DFT results

| Formula | Symmetry | Theory | Result |
|---|---|---|---|
| BaAu2F8 | P-1 | r²SCAN | volumetric mass density 5.81 g/cm^3; E_coh 3.51 eV/atom |
| CdBi | R-3m | r²SCAN | enthalpy of formation 0.08 eV/atom |